Simulation summary

rev-vdW-DF2 run on NiBNP (No. 187), (0001) plane strained biaxially by +1.2% finished: DOS within ~0.2 eV of E_F = 0.552 states/eV per atom, energy difference ΔE with respect to the unstrained lattice = 6.657 meV atom⁻¹, half-trace of the in-plane stress tensor (compression negative) = 6.447 GPa
r2SCAN+rVV10 run on Cs₂BiPb₃ (No. 166) (remark: doubtful: it includes the strain energy of another functional's geometry) finished: enthalpy of formation = -0.30 eV per atom
HSE06@PBE run on anhydrite (CaSO₄), ε_[100] = -1.6%, uniaxial finished: calculated minimum direct band gap = 8.689 eV
PBE run on Cr₆Co₇Ga₁₆ (No. 225) finished: enthalpy of formation = -0.13 eV per atom
PBEsol run on TcN (No. 221), external pressure of 3 GPa finished: calculated band gap = 0.00 eV
PET-MAD-S 1.6 (machine-learned potential) run on Sc₆GaN₇ (No. 71), (100) plane strained biaxially by -0.5% finished: volume = 10.9 Å³/atom
LDA+U run on ScAu₂ (No. 191), external pressure of 3 GPa finished: volume = 17.5 Å³/atom
PBE run on Sn₂SbNbO₆ (No. 123) finished: enthalpy of formation = -1.46 eV per atom